DFT results

Task: estimate the rev-vdW-DF2 result for the reaction H2* → 2 H* on Si-terminated TaSi2(10-12) precovered with 11.8 Si per nm² (A = 1.53 nm²).
Answer: breaking H–H bond length in the transition state 1.01 Å, imaginary frequency of the transition state (magnitude, rigid slab) 931 1/cm, transition-state net Bader charge of the adsorbate -0.34 e and ΔZPE‡ (forward) -0.04 eV